DFT results

Formula  Space group  Theory  V/N [A^3/atom]
HfTaN  P3m1  HSE06  14.2
Y2Ag3  I4/mmm  r²SCAN+D3(BJ)-ATM  22.0
Mg3Y  I4/mmm  PBEsol  24.3
Ti5Ni3  P4/mmm  PBEsol  13.9